Computed values

crystal	case	method	remark	C_Q(¹⁷O) [MHz]
InGaZnO$_{4}$ (amorphous)	O atom (bonded to 3 Ga; 2.75 Å from the defect) at interstitial H (charge -1; as a hydroxyl; nearest metals Zn at 2.1 Å, Ga at 2.4 Å, In at 2.5 Å, Zn at 2.6 Å and Zn at 2.7 Å)	LAK on r2SCAN geometries	such values missed their lab check; a learned potential made the glass; metals trap two of the electrons, and in HSE06 such forms are almost never as stable as charge +1; includes a lasting rearrangement of the glass	4.16